DFT results

Crystal, Space group, System, Method, Remark, Result
Fe2Co2PdNi3, Pmm2, +2% biaxial strain in the (001) plane, PBEsol, -, "density of states within about 0.2 eV of the Fermi level 0.767 states/eV per atom; spin polarisation near the Fermi level -57.77 %; largest spin moment on one atom 2.930 μB; energy relative to the unstrained cell 6.846 meV/atom; mean in-plane stress, positive in tension 4.757 GPa"
Sb₂GaAs₃, Imm2, on the lattice of In2GaAs3, PBE, -, density of states within about 0.2 eV of the Fermi level 0.541 states/eV per atom
Zn, R-3m, -, r²SCAN+D3(BJ), -, density of states within about 0.2 eV of the Fermi level 0.243 states/eV per atom; mean Fermi velocity 14.31 10⁵ m/s
CdPbS₂, P4/mmm, on the lattice of SnCdS2, LDA (VWN), -, density of states within about 0.2 eV of the Fermi level 0.148 states/eV per atom
Cu₂AgCo, C2/m, -, LDA, -, density of states within about 0.2 eV of the Fermi level 0.975 states/eV per atom; mean Fermi velocity 2.763 10⁵ m/s; spin polarisation near the Fermi level -64.11 %; largest spin moment on one atom 1.524 μB
KLaHfFeO6, F-43m, -, PBE+U, -, density of states within about 0.2 eV of the Fermi level 0.131 states/eV per atom; spin polarisation near the Fermi level 100 %; largest spin moment on one atom 3.697 μB
PbGeCTe, -, 2D sheet, rSCAN, -, density of states within about 0.2 eV of the Fermi level 0.214 states/eV per atom
Nb₂TaHfN₄, P2/m, at 2.5 GPa, PBE, -, density of states within about 0.2 eV of the Fermi level 0.401 states/eV per atom
SnTiS₄, P2/m, at 4 GPa, r²SCAN+rVV10, -, density of states within about 0.2 eV of the Fermi level 0.116 states/eV per atom
BiCoAg₂, Fm-3m, -, r²SCAN, doubtful, density of states within about 0.2 eV of the Fermi level 0.344 states/eV per atom; mean Fermi velocity 6.261 10⁵ m/s; spin polarisation near the Fermi level -0.97 %
Bi₂Sb, C2/m, -, rev-vdW-DF2, doubtful, density of states within about 0.2 eV of the Fermi level 0.096 states/eV per atom
NbTi₃, I4/mmm, -, MS2, -, density of states within about 0.2 eV of the Fermi level 1.570 states/eV per atom; mean Fermi velocity 2.362 10⁵ m/s
Al₂BiTiO₆, P4/mmm, -, PBE, -, density of states within about 0.2 eV of the Fermi level 0.223 states/eV per atom; spin polarisation near the Fermi level 99.96 %; largest spin moment on one atom 0.898 μB
BiAg₂, R-3m, on the lattice of Ag2In, PBEsol, -, "density of states within about 0.2 eV of the Fermi level 0.309 states/eV per atom; mean Fermi velocity 11.65 10⁵ m/s; Drude plasma energy (mean over directions) 8.500 eV; Drude plasma energy (in the basal plane) 8.901 eV; Drude plasma energy (along c) 7.634 eV; resistivity times mean free path, ρλ (mean over directions) 9.282 10⁻¹⁶ Ω m²"
MoReS4, Cm, -0.5% biaxial strain in the (100) plane, PBE+D3(BJ), -, "density of states within about 0.2 eV of the Fermi level 0.429 states/eV per atom; energy relative to the unstrained cell 0.579 meV/atom; mean in-plane stress, positive in tension -1.077 GPa"
VTi₃C₂N₂, R3m, -1.5% biaxial strain in the (0001) plane, PBEsol, -, "density of states within about 0.2 eV of the Fermi level 0.397 states/eV per atom; energy relative to the unstrained cell 8.291 meV/atom; mean in-plane stress, positive in tension -9.453 GPa"
RhCo3, P-6m2, -, revPBE, -, density of states within about 0.2 eV of the Fermi level 1.013 states/eV per atom; mean Fermi velocity 3.227 10⁵ m/s; spin polarisation near the Fermi level -47.49 %; largest spin moment on one atom 1.791 μB
Mn2Fe3, Fmmm, -2.4% uniaxial strain along [010], PBEsol, -, "density of states within about 0.2 eV of the Fermi level 1.307 states/eV per atom; spin polarisation near the Fermi level 43.42 %; largest spin moment on one atom 2.200 μB; energy relative to the unstrained cell 4.573 meV/atom; uniaxial stress, positive in tension -5.607 GPa"
MoTi, Cmmm, +1% uniaxial strain along [010], LDA, -, "density of states within about 0.2 eV of the Fermi level 1.066 states/eV per atom; mean Fermi velocity 4.909 10⁵ m/s; energy relative to the unstrained cell 0.135 meV/atom; uniaxial stress, positive in tension 1.604 GPa"
BiNbCl, R3m, -, LAK, doubtful, density of states within about 0.2 eV of the Fermi level 0.460 states/eV per atom
TaTiC₂, C2/m, +0.75% uniaxial strain along [001], TPSS, -, density of states within about 0.2 eV of the Fermi level 0.291 states/eV per atom
Ni₂CoSi₆, I4/mmm, at 4.5 GPa, PBE, -, density of states within about 0.2 eV of the Fermi level 0.137 states/eV per atom
Ti4H5, P-42m, +3% biaxial strain in the (001) plane, PBEsol, -, "density of states within about 0.2 eV of the Fermi level 0.589 states/eV per atom; energy relative to the unstrained cell 5.877 meV/atom; mean in-plane stress, positive in tension 3.631 GPa"
Cu₄AgRh, Cm, on the lattice of NiAgCu4, LDA, -, density of states within about 0.2 eV of the Fermi level 0.478 states/eV per atom